Simulation summary

[r2SCAN+rVV10] hydroxylated monoclinic HfO2(-111), with 2.3 terminal OH and 2.3 bridging OH per nm², band of the O-H stretch of OH bonded to two Hf (the lower in wavenumber of 2 such; one mode per cell) at the reacting site after the step O-HfCl3* + H2O → O-HfCl2(OH)* + HCl (earlier: HfCl4 binds at O-H and loses Cl as HCl), 1.3 nm² cell (remark: the product may have lower forms): mean length of the stretching bonds = 0.967 Å, Cartesian force constant between the bond's two atoms (along the bond) = 47.1 eV/Å²